Simulation summary

crystal; space group; system; theory; remark; result; experiment
MgO; Fm-3m; Pd on Mg's site; G0W0 from r²SCAN + r²SCAN relaxation energies; "less sure for a partly filled d or f shell; the host's gap may be too narrow; not converged with the cell's size; not checked against measurements"; (+1/+2) defect level above the top of the valence band 2.34 eV; -
2H-MoS2; P63/mmc; Cr on Mo's site; HSE06; "less sure for a partly filled d or f shell; this method missed its lab check"; "(-1/0) defect level above the top of the valence band 0.85 eV; (-1/0) defect level below the bottom of the conduction band 0.59 eV"; -
greenockite (CdS); -; aluminum in an interstitial position; G0W0 from r²SCAN + r²SCAN+rVV10 relaxation energies; "a lower state may be missing; the guest may have taken a host atom's site; a charge may not be stable; not converged with the cell's size; not checked against measurements"; (+1/+2) defect level above the top of the valence band 1.91 eV; -
HfZrO4; P21; B on Hf's site, an ordered alloy; DD-RSH-CAM; "a charge may not be stable; this method missed its lab check"; "(+1/+2) defect level above the top of the valence band 1.62 eV; (+1/+2) defect level below the bottom of the conduction band 5.12 eV"; -
4H-SiC; -; hydrogen in an interstitial position, μ_tot(q = +1) = 0 μB, μ_tot(q = 0) = 1 μB; HSE06; one charge is never the lowest (negative U); "(0/+1) defect level above the top of the valence band 2.34 eV; (0/+1) defect level below the bottom of the conduction band 0.80 eV"; -
interstitial Al in organosilicate glass (SiCOH) with a CH3/Si ratio of 2/3; -; energetically preferred site of each cell, arithmetic mean over cells; HSE06 on r²SCAN geometries; "not checked against measurements; the glass is a bond-switching model"; "(+1/+2) defect level above the top of the valence band 1.03 eV; (0/+1) defect level above the top of the valence band 5.26 eV"; -
GaN; -; complex of fluorine on the nitrogen site and a gallium vacancy defect, μ_tot(q = 0) = 1 μB, μ_tot(q = -1) = 0 μB; DD-r²SCAN; -; "(-1/0) defect level above the top of the valence band 1.82 eV; (-1/0) defect level below the bottom of the conduction band 1.87 eV"; -
alpha-quartz SiO2; P3221; Os on Si's site, in its lowest form at each charge; r2SCAN; "the spin is unsure; not checked against measurements"; "(-1/0) defect level above the top of the valence band 3.76 eV; shift per unit pressure of the (0/-1) defect level measured from the valence band edge, E_T − E_V 46 meV/GPa; ∂(E_CBM − ε(0/-1))/∂P 48 meV/GPa"; -
Si; -; zirconium in an interstitial position, ground-state configuration in each charge state; HSE06; the spin is unsure; "(0/+1) defect level above the top of the valence band 0.85 eV; shift per unit pressure of the (+1/0) defect level measured from the valence band edge, E_T − E_V -17 meV/GPa; ∂(E_CBM − ε(+1/0))/∂P -1 meV/GPa"; Si (Fd-3m): defect level below the conduction band = 0.42 eV (single crystal, for Zr, donor, interstitial, DLTS)
Co_W–V_S complex in free-standing monolayer 2H-WS2; -; -; rev-vdW-DF2; such values missed their lab check; "(-2/-1) defect level above the top of the valence band 2.61 eV; (-2/-1) defect level below the bottom of the conduction band -0.75 eV; (-1/-2) transition level referenced to vacuum -3.32 eV"; -
wurtzite AlN; P63mc; O on N's site next to a vacancy of Al, in its lowest form at each charge; DD-r²SCAN; "the spin is unsure; not checked against measurements"; "(-1/0) defect level above the top of the valence band 2.52 eV; shift per unit pressure of the (0/-1) defect level measured from the valence band edge, E_T − E_V 2 meV/GPa; ∂(E_CBM − ε(0/-1))/∂P 42 meV/GPa"; -
Ga interstitial in a-Si3N4; -; energetically preferred site of each cell, arithmetic mean over cells; PBEsol on r²SCAN geometries; "not checked against measurements; a learned potential made the glass; the guest binds to a flaw of the glass in some cells"; (+1/+3) defect level above the top of the valence band 0.59 eV; -